With optB88-vdW//rev-vdW-DF2, we obtain for CHNC* on Co/Si-terminated CoSi(100) (remark: the same calculation in rev-vdW-DF2 missed its lab check) a formation energy (against CH4(g), NH3(g) and H2(g)) of 3.58 eV.
Calculations on adsorbed AlBrCl3 on Al-terminated Al3Ti(110) with optB88-vdW//rev-vdW-DF2 (remark: the same calculation in rev-vdW-DF2 missed its lab check; some starts fell apart, so it may be short-lived) yield a formation energy (against Al(s), HBr(g), HCl(g) and H2(g)) of -6.29 eV.
Calculations on an As vacancy near the interface of Al2O3 on cation-terminated In0.5Ga0.5As(001) (4.8 Å into the In0.5Ga0.5As from interface 2, the lower cation-terminated (001) face of In0.5Ga0.5As against Al2O3, at a site bonded to 2 Ga + 2 In, Fermi level at the VBM of In0.5Ga0.5As, against grey As) with HISS (remark: one site in one model; includes a wider rearrangement of the stack; not checked against measurements) yield a formation energy (charge -2) of 5.68 eV.
Calculations on a defect of charge +2 consisting of holes self-trapped as a peroxide in an amorphous oxide of indium, gallium and zinc in the atomic ratio 2:1:2 (mean over sites at the top of the valence band, Fermi level at the conduction band minimum, against the perfect film) with HSE06 (remark: a learned potential made the glass; not checked against measurements, and a related check on crystals missed) yield a formation energy (charge +2) of 3.02 eV.